## monoclinic rubidium strontium osmium oxide RbSrOs₂O₈ (space group C2/m)
DFT (r2SCAN) results
N(EF) including spin-orbit coupling: 0.34 per eV per atom

## orthorhombic Sc-Zn-Ga compound Sc₆Zn₅Ga (space group Cmmm)
DFT (r2SCAN) results
magnetic moment per atom: 0.00 μ_B/atom